Computed values

RPBE run on cubic Fe [Im-3m, cubic], 1/2⟨111⟩ dislocation with its line parallel to the Burgers vector, b = 1/2⟨111⟩, ξ ∥ ⟨111⟩, dipole configuration under periodic boundary conditions, core spacing 22 Å (remark: not checked against measurements) finished: lower bound of the signed atomic volume change (Voronoi, vs. bulk) at the core = -0.2 %, maximum change in atomic Voronoi volume relative to bulk at the dislocation core = 4.5 %
detailed balance with unit sticking on rev-vdW-DF2 run on C2H2 on CsCl-structured RuSi(110), mixed Ru/Si termination (remark: this method missed its lab check on binding energies) finished: log10 of the desorption rate constant in s⁻¹ at 200 °C = -1.9, log10 of the desorption rate constant in s⁻¹ at 300 °C = 1.5, log10 of the desorption rate constant in s⁻¹ at 400 °C = 3.8
PBEsol on HSE06 geometries run on hexagonal GaN, F_N, charge +1, spin 1/2, about Cs symmetry, nucleus: N with 4 Ga at 1.94 to 1.95 Å, 1.95 Å from the atom with the most spin, mean of 2 alike (remark: this charge is never the stable one) finished: ¹⁴N isotropic hyperfine coupling constant = 21.6 MHz, nitrogen-14 anisotropic hyperfine parameter (A∥ − a)/2 = 2.41 MHz, ¹⁴N nuclear quadrupole coupling constant = -0.17 MHz, ∫(ρ↑ − ρ↓) dV over the atom's Voronoi cell = 0.056 electrons
r2SCAN+rVV10//rev-vdW-DF2 run on CHCHCCCHCH* on Si-terminated IrSi(011) (setting with b < a < c) (remark: the same calculation in rev-vdW-DF2 missed its lab check) finished: reaction energy of formation from gaseous CH4 and gaseous H2 = 7.44 eV
scalar-relativistic PBE0 run on an isolated pair of neutral C and Ba atoms, lowest electronic state found, relative to the separate atoms (remark: not checked against measurements) finished: interatomic potential at 1 Å = 62.39 eV, interatomic potential at 1.1 Å = 38.10 eV, interatomic potential at 1.2 Å = 22.64 eV, interatomic potential at 1.3 Å = 13.00 eV, interatomic potential at 1.4 Å = 6.982 eV, interatomic potential at 1.5 Å = 3.214 eV
r2SCAN+rVV10 run on free-standing monolayer 1H-MoS2 with one Nb_Mo substitutional defect and one adsorbed K atom, at its landing site finished: Bader charge of K = 0.90 e, Hirshfeld magnetic moment of K = 0.00 Bohr magnetons, net magnetic moment (spin) = 0 Bohr magnetons, minimum K–S distance = 3.09 angstrom
RPBE//r2SCAN+rVV10 run on H-Si(100) surface (2×1, 1 H on each dimer atom), etch step (*Si)2(*SiH)Si(CH3) + HF(g) → (*Si)2SiF(CH3) + *SiH2 (HF breaking the Si-Si dimer bond), simulation box with 1.18 nm² in-plane area (remark: r2SCAN+rVV10 missed its lab check on barriers) finished: energy barrier from the adsorbed reactants to the transition state = 1.72 eV, E(TS) − E(separated reactants) = 1.72 eV, back-reaction barrier = 2.29 eV
r2SCAN+rVV10//rev-vdW-DF2 run on reaction SiF* → F* + Si* on Si-terminated TaSi2(10-12) (remark: the same calculation in rev-vdW-DF2 missed its lab check; the surface itself rearranges; the barrier may be too low, as DFT didn't follow the whole path; a much lower path may exist) finished: energy barrier for the surface reaction from the adsorbed initial state = 1.46 eV
TASK on r2SCAN geometries run on monoclinic β-Ga2O3 (C2/m) with 1.11% of the O atoms replaced by F (6.3×10²⁰ cm⁻³), neutral impurity under periodic boundary conditions, site surrounded by 3 Ga (1 being tetrahedral), site-symmetry group m (Cs), cell held at the undoped r2SCAN lattice, without spin-orbit coupling (remark: the same calculation in HSE06 missed its lab check; another form is close in energy, and other methods may prefer it) finished: optical effective mass along a of the undoped host in the rigid-band approximation at the same electron concentration = 0.421 m0, optical (conductivity) effective mass of electrons in the b direction (undoped host, RBA, same carrier density) = 0.403 m0, optical mass m*_opt normal to the ab plane (undoped host, rigid bands, same electron concentration) = 0.396 m0
B3LYP-D4/C-PCM with no outer waters run on aqueous [Al(C3H3O4)(H2O)4]²⁺, octahedral, singlet, ligand bound by 2 carboxyl O, protonated at carboxyl O; ligand, in any protonation state: malonate finished: harmonic wavenumber of the highest-frequency mode = 3803 cm⁻¹
PBEsol ΔSCF on r2SCAN+rVV10 geometries run on Mo(110), with half a layer of O in threefold hollows (2×1), F atom (in C5HF6O2; bonded to C; one of 6 alike) of reacted hexafluoroacetylacetone (enol) (split into C5HF6O2 (on Mo) and H (on O)), coverage 0.89 per nm² (remark: not checked against measurements; other products may be lower) finished: core-level F 1s binding-energy shift (relative to F bonded to C in gaseous Hhfac, 1.32 Å from its heavy neighbour, after adding the adsorbate-free surface's work function) = -2.28 eV
r2SCAN+rVV10//rev-vdW-DF2 run on reaction CHNH2* → NH2* + CH* on Mo/Si-terminated tetragonal MoSi2(110) (remark: the same calculation in rev-vdW-DF2 missed its lab check) finished: energy barrier for the surface reaction from the adsorbed initial state = 0.55 eV
r2SCAN-D4/SMD//B3LYP-D4 run on the aqueous cleavage of the Ga-P bond of Ga(OH)2(H2O)-PH2 (a cluster model of GaP) by HF, 2 further explicit waters, etchant at 1 mol/L, a path on which the metal first binds the new group (remark: this method missed its lab check; the change with temperature is unreliable; the metal has fewer neighbors than in many solids, so may react far more easily than its film; the metal may hold too few waters; ωB97M-V's barriers on metals are below measured ones) finished: log10(k_Eyring/s⁻¹) per bond at 80 °C with 1 mol/L etchant = 4.8
HSE06 ΔSCF on r2SCAN geometries run on a-InGaZnO4, O atom (neighbours Ga at 1.84 Å (which has 4 O), In at 2.17 Å (6 O), In at 2.22 Å (6 O), In at 2.59 Å (6 O); 3.96 Å from the defect) at an O vacancy holding one H (charge +1; as H on metal; the missing O was bonded to 2 Ga and 1 Zn; nearest metals Zn at 2.2 Å, Ga at 2.2 Å, Ga at 2.4 Å, Zn at 2.8 Å and Ga at 3.2 Å) (remark: not checked against measurements; a learned potential made the glass; without the cell's charged background, about 0.2 eV higher per unit of positive charge) finished: O 1s binding energy relative to the average for oxygen in the defect-free film = -0.10 eV
transition-state theory on rev-vdW-DF2//r2SCAN+rVV10 run on hydroxylated m-ZrO2(-111) with 4.5 bridging OH/nm², HfCl4 adsorbed on a full inhibitor layer of butanal (bound by butanal + H* → C4H9O*; 3.0 per nm²), less one molecule per cell,, A = 1.33 nm², P = 10 Pa (remark: not checked against measurements; with estimated vibrations) finished: log10(equilibrium coverage) of the molecularly adsorbed species at 250 °C, as a fraction of sites and with reactions neglected = 0.0
HSE06 on r2SCAN geometries run on amorphous gallium zinc oxide with an atomic Ga:Zn ratio of 2:1, O atom (bonded to 3 Ga and 1 Zn; 2.96 Å from the defect) at interstitial H (charge +1; as a hydroxyl; nearest metals Ga at 2.4 Å, Ga at 2.5 Å, Zn at 2.8 Å, Zn at 2.9 Å and Zn at 3.3 Å) (remark: such values missed their lab check; a learned potential made the glass; includes a lasting rearrangement of the glass) finished: oxygen-17 quadrupolar coupling C_Q = 2.57 MHz
ωB97X-D3(BJ) run on gaseous RhMe2, name: dimethylrhodium finished: zero-point energy correction = 1.929 eV
r2SCAN run on amorphous In-Ga-Zn oxide (In:Ga:Zn = 1:1:2), Ga atom (bonded to 4 O; 2.80 Å from the defect) at an O vacancy (charge +2; the missing O was bonded to 1 In, 1 Ga and 2 Zn; nearest metals Zn at 2.4 Å, In at 2.4 Å, Zn at 2.6 Å, Ga at 2.8 Å and Ga at 3.6 Å) (remark: such values missed their lab check; a learned potential made the glass; includes a lasting rearrangement of the glass) finished: ⁷¹Ga quadrupole coupling C_Q (eQV_zz/h) = 28.8 MHz, EFG asymmetry parameter η = 0.41
r2SCAN+rVV10 run on polar orthorhombic (Pca21) ZrO2 with Sn on 12.5% of the cation sites, fully relaxed, one Zr28Sn4O64 SQS, lowest unconstrained polarization switching pathway found for 32 f.u. (remark: not checked against measurements; the saddle is unconfirmed) finished: polarization switching barrier = 26.9 meV per formula unit
r2SCAN on r2SCAN+rVV10 geometries run on (10-10) 180° domain wall in wurtzite Al0.667Zn0.167Ti0.167N, zigzag inversion domain boundary (IDB*), single random configuration of 216 sites (remark: not checked against measurements) finished: domain wall energy = 196 mJ/m², mean domain-wall motion barrier (rigid planar wall, one step) = 382 mJ/m²
a mean-field microkinetic model on r2SCAN+rVV10//rev-vdW-DF2 (worse than guessing on published processes) run on TiF4/purge/SiH4/purge/H2/purge thermal ALD cycle for TiSi2 on C54-TiSi2(111) (Si-terminated), doses: 10 Pa for 2 s then 100 Pa for 10 s then 100 Pa for 10 s, with 5 s purges (remark: this model missed its lab check; some by-products' volatility is assumed; saturation is unsure, as dense layers rebuild the surface; self-limited growth; the amount may depend on the film's assumed reach; the outcome rests on a by-product's vapour pressure, which is very unsure) finished: net Si growth per cycle at 400 °C = 19 atoms/nm², net Ti growth per cycle at 400 °C = 9.6 atoms/nm²
harmonic transition-state theory on rev-vdW-DF2 run on surface reaction CH3CHNCH3* → CH3CNCH3* + H* on the Si-terminated MnP-type RhSi(011) surface (axes b < a < c) (remark: this method missed its lab check on barriers) finished: log10(k1/s⁻¹), forward step, T = 200 °C = 5.6, log10(k1/s⁻¹), forward step, T = 300 °C = 6.7, log10(k1/s⁻¹), forward step, T = 400 °C = 7.5, log10 of the reverse rate constant in s⁻¹ at 300 °C, per site at unit coverages = 6.3, log10 of the reaction probability per gas-surface collision at 300 °C = 0.0
RPBE on rescaled rev-vdW-DF2 geometries run on Si-terminated Mo3Si(110) surface with one Si atom at 3.2 Å depth replaced by Ta (remark: the same calculation in rev-vdW-DF2 missed its lab check on pure metals) finished: reaction energy ΔE for host + Ta(s) → Ta-substituted host + Si(s) = 1.67 eV
ωB97M-V/SMD//B3LYP-D4 with no outer waters run on aqueous conversion of [Cu(C3H2O4)(H2O)3] (square pyramidal, doublet, ligand bound by 2 carboxyl O) to [Cu(C3H2O4)(H2O)2] (square planar, doublet, ligand bound by 2 carboxyl O), balanced by liquid water; ligand, in any protonation state: malonate (remark: not checked against measurements) finished: change in standard Gibbs free energy at 25 °C = 6.0 kJ mol⁻¹
transition-state theory on r2SCAN+rVV10 run on NH2- and H-covered AlN(10-10), each outermost Al bearing one NH2 and each outermost N one H, reaction N-H* + N-AlCl2* → (N)2AlCl* + HCl (later ligand exchange; following N-H* + AlCl3 → N-AlCl2* + HCl; the grafted Al is bonded to one N and two NH2 of the surface), slab model with a 0.93 nm² lateral cell (remark: this method missed its lab check on barriers; may be largely strain; other bonds change too; the products lie above the transition state; the saddle may be that of another motion) finished: lg(k/s⁻¹) at 100 °C = -12.9, lg(k/s⁻¹) at 200 °C = -7.3, lg(k/s⁻¹) at 300 °C = -3.7, lg(k/s⁻¹) at 400 °C = -1.2
r2SCAN+rVV10 run on P42/nmc-phase HfO2 with 6.25% Sn cation substitution and uncompensated vacancies on 3.12% of the O sites, zero stress, one Hf30Sn2O62 special quasirandom structure (SQS) (remark: the tetragonal cell is distorted, and is tetragonal only on average; the cell is held, and may deform if free) finished: mean Born dynamical charge of Sn = 3.24 e, mean Born dynamical charge of Hf = 5.26 e, mean Born dynamical charge of O = -2.65 e
a mean-field microkinetic model on rev-vdW-DF2 (worse than guessing on published processes) run on three-reactant thermal ALD of iridium on the Ir(111) facet, with an IrCl3 dose, then a HI dose, then a H2 dose, doses: 10 Pa for 2 s then 100 Pa for 10 s then 100 Pa for 10 s, with 5 s purges (remark: this model missed its lab check; by-products leave only because the model's crowding weakens their binding; near this end, growth may be false, as a reactant would probably just condense) finished: lower bound of the atomic layer deposition temperature window, scanned over 50–400 °C = 100 °C, maximum deposition temperature within the ALD window, scanned from 50 to 400 °C = 225 °C
HSE06 run on 4H-SiC [P6_3mc, hexagonal], Ni_i, net spin moment: 2 μB for charge +2, 1 μB for charge +1, metastable defect configuration for charge +1 (remark: such values missed their lab check) finished: full width at half maximum of the emission band at 0 K for electron capture at charge +2 = 0.33 eV
ωB97M-V//ωB97X-D3(BJ) run on the gas-phase dissociative ionization e⁻ + GeMe3(NMe2) → GeMe2(NMe2) + CH3⁺ + 2 e⁻ (remark: not checked against measurements) finished: thermochemical onset at 0 K = 13.03 eV
r2SCAN run on Ge-doped tetragonal Hf0.5Zr0.5O2 (P42/nmc) with 6.25% of the cation sites substituted, zero stress, one Hf15Zr15Ge2O64 special quasirandom structure (SQS) (remark: the same calculation in r2SCAN+rVV10 missed its lab check; the cell is held, and may deform if free; functionals disagree widely) finished: orientationally averaged static dielectric constant, clamped cell = 80.1, minimum principal value of the static relative permittivity tensor at fixed strain = 18.5, intermediate principal static dielectric constant at constant strain = 66.4, maximum principal value of the clamped static dielectric tensor (constant strain) = 155.4
PBEsol ΔSCF on r2SCAN+rVV10 geometries run on hydroxylated (-111) surface of monoclinic HfO2 with 2.3 terminal and 2.3 bridging OH groups per nm², Cl atom (in Cl3Si; bonded to Si) of reacted SiCl4 (split into Cl3Si (on Hf and O) and Cl (on Hf)), adsorbed at an areal density of 0.76/nm² (remark: its lab check passed, but had no case like this; other products may be lower) finished: Cl 2p3/2 XPS peak position on a binding-energy scale zeroed at the adsorbate-free surface's vacuum level and calibrated with one measured line = 204.03 eV
TASK run on an O vacancy near the interface of SiO2 on Si3N4, 0.4 Å into the amorphous Si3N4 from interface 2, at a site bonded to 2 Si (remark: one site in one model; shallow levels aren't counted) finished: stable charge state at the a-Si3N4 VBM = 2 e, stable charge q with the Fermi energy at the amorphous Si3N4 conduction-band edge = 0.00 e